| Formula | Case | Functional | Remark | L-valley energy relative to the conduction band minimum in the undoped host [eV] | Change with doping in the height of the L valley above the conduction band edge [eV] | Conduction band energy at the Γ point with respect to the CBM in the pristine host [eV] | Gamma-valley energy shift with respect to the CB edge due to doping [eV] |
|---|---|---|---|---|---|---|---|
| AlSb (F-43m) at a substitutional Cd doping level of 2.7×10²⁰ cm⁻³ (Al-site dopant fraction x = 1.56%) | periodic array of neutral dopants, at the undoped r2SCAN+rVV10 lattice, no spin-orbit coupling | DFT-r2SCAN | not checked against measurements | 0.229 | -0.004 | 0.626 | 0.002 |
| AlSb (space group F-43m) doped with Te to 1.1×10²¹ cm⁻³ (6.25% substitution of Sb) | periodic array of neutral dopants, at the undoped r2SCAN+rVV10 lattice, no spin-orbit coupling | TASK on r²SCAN geometries | not checked against measurements | 0.373 | -0.006 | 0.956 | -0.116 |